[rev-vdW-DF2 on r2SCAN+rVV10 geometries] one H2 molecule on free-standing monolayer h-BN with a triangular 16-atom hole (ten B and six N) whose 12 rim atoms are replaced by O, the relaxed defect's two sides differ, and one is called the upper (remark: r2SCAN+rVV10 missed its lab check on the few such cases measured): adsorption energy (in its physisorption well on the upper side, negative if bound) = -0.053 eV
[r2SCAN+rVV10] one NO molecule on freestanding 1H-MoS2 monolayer with a Mo-centred vacancy complex that removes all six bonded S (remark: r2SCAN+rVV10 missed its lab check on the few such cases measured; the molecule can also react with the sheet): adsorption energy (in its physisorption well, negative if bound) = -0.152 eV
[ωB97M-V//r2SCAN+rVV10] clean GaAs(111)A-2×2, reaction P2(g) → P2* (adsorption of a growth species), 1.66 nm² cell (remark: not checked against measurements): adsorption energy (negative if bound) = -0.56 eV
[HSE06-D3(BJ) on r2SCAN+rVV10 geometries] one molecule of NO on freestanding holey graphene with one carbon hexagon removed and the 6 C atoms bordering the hole exchanged for N (remark: r2SCAN+rVV10 missed its lab check on the few such cases measured; may not be converged): adsorption energy (in its physisorption well, negative if bound) = -0.030 eV
[rev-vdW-DF2] atomic B on the Si/Ti-terminated C54-TiSi2(131) surface, a < b < c setting, B coverage 1.4 nm⁻², lowest-energy site (remark: this method missed its lab check on pure metals): adsorption energy (B taken from gaseous BH3 minus 3/2 H2, negative if exothermic) = -0.82 eV
[rev-vdW-DF2//r2SCAN+rVV10] 2×2 adatom structure of clean Si(111), reaction GaCl(g) → GaCl* (adsorption of a growth species), in-plane supercell area 1.54 nm² (remark: not checked against measurements; a bond of the slab itself opens): adsorption energy (negative if bound) = -1.03 eV
[BEEF-vdW on rescaled rev-vdW-DF2 geometries] Cl* on Al/Co-terminated CoAl(110), 1.5 Cl/nm², most stable site (remark: the same calculation in rev-vdW-DF2 missed its lab check on pure metals): adsorption energy (Cl taken from gaseous HCl minus ½ H2, negative if exothermic) = -1.32 eV